Simulation summary

formula	space group	case	theory	result
CoAl (cobalt aluminide)	R-3m, #166	(10-10) surface plane, thickness t = 6.2 Å	GGA-PBEsol	mean nearest-neighbor separation 2.405 angstrom; vertical distance between the film's topmost and bottommost nuclei 5.087 angstrom; minimum interatomic distance 2.393 angstrom
Ru₂GaBi(001) surface	P2₁, #4	thickness t = 15.2 Å	GGA-PBEsol	mean nearest-neighbor separation 2.571 angstrom; vertical distance between the film's topmost and bottommost nuclei 14.20 angstrom; minimum interatomic distance 2.479 angstrom
rock salt zirconium mononitride(110) surface	Fm-3m, #225	thickness t = 6.4 Å	GGA-PBEsol	mean nearest-neighbor separation 2.168 angstrom; vertical distance between the film's topmost and bottommost nuclei 4.666 angstrom; minimum interatomic distance 2.145 angstrom
In3Ga2Sb5	C2	(100) surface, 15.1 Å film	GGA-PBEsol	mean nearest-neighbor separation 2.759 angstrom; vertical distance between the film's topmost and bottommost nuclei 14.08 angstrom; minimum interatomic distance 2.652 angstrom
ordered In₀.₆Ga₀.₄As(11-20) surface	Cm, #8	thickness t = 4.2 Å	r2SCAN meta-GGA	mean nearest-neighbor separation 2.479 angstrom; vertical distance between the film's topmost and bottommost nuclei 2.819 angstrom; minimum interatomic distance 2.394 angstrom
Sc₂InN₃(110) surface	I4/mmm, #139	thickness t = 9.2 Å	GGA-PBE	mean nearest-neighbor separation 2.215 angstrom; vertical distance between the film's topmost and bottommost nuclei 6.989 angstrom; minimum interatomic distance 2.165 angstrom
CuPt-ordered Ga2PAs	R3m	(11-20) surface, 11.8 Å film	r2SCAN meta-GGA	mean nearest-neighbor separation 2.366 angstrom; vertical distance between the film's topmost and bottommost nuclei 10.48 angstrom; minimum interatomic distance 2.318 angstrom
HfSbCl	P3m1	sheet, 1 layer	PBE+D3(BJ)	mean nearest-neighbor separation 2.742 angstrom; vertical distance between the top and bottom atoms 4.175 angstrom; lattice constant a 3.257 angstrom
SnSb2Te4	R-3m	sheet, 2 layers	rev-vdW-DF2	mean nearest-neighbor separation 3.075 angstrom; vertical distance between the top and bottom atoms 25.03 angstrom; mean interlayer distance 13.91 angstrom
Al₃Ag	-	film with its surfaces parallel to the (111) planes, ~9 Å thick, outermost Ag replaced by In	GGA-PBEsol	mean nearest-neighbor separation 2.835 angstrom; vertical distance between the top and bottom atoms 9.092 angstrom; dNN between a substituted site and the rest of the film 3.044 angstrom
Ti₃Sn₂Sb₂(001) surface	C2/m, #12	thickness t = 10.7 Å	GGA-PBEsol	mean nearest-neighbor separation 2.735 angstrom; vertical distance between the film's topmost and bottommost nuclei 9.483 angstrom; minimum interatomic distance 2.706 angstrom
TiWSi₄(110) surface	F222, #22	thickness t = 6.1 Å	GGA-PBEsol	mean nearest-neighbor separation 2.446 angstrom; vertical distance between the film's topmost and bottommost nuclei 5.491 angstrom; minimum interatomic distance 2.361 angstrom
HfSnS₄	C2/m, #12	two-dimensional structure, 1 layer thick	PBE+D3(BJ)	mean nearest-neighbor separation 2.554 angstrom; vertical distance between the top and bottom atoms 2.944 angstrom; lattice constant a 3.631 angstrom; length of lattice vector b 6.365 angstrom
Ni₂B (dinickel boride)	I4/mcm, #140	(101) surface plane, thickness t = 4.8 Å	GGA-PBEsol	mean nearest-neighbor separation 2.031 angstrom; vertical distance between the film's topmost and bottommost nuclei 3.494 angstrom; minimum interatomic distance 2.026 angstrom
InBi (indium bismuthide)	P4/nmm, #129	(100) surface plane, thickness t = 14.9 Å	GGA-PBE	mean nearest-neighbor separation 3.126 angstrom; vertical distance between the film's topmost and bottommost nuclei 12.26 angstrom; minimum interatomic distance 3.099 angstrom
ordered Ga₀.₂₅Al₀.₇₅(010) surface	C2/m, #12	thickness t = 11.7 Å	GGA-PBE	mean nearest-neighbor separation 2.818 angstrom; vertical distance between the film's topmost and bottommost nuclei 10.25 angstrom; minimum interatomic distance 2.771 angstrom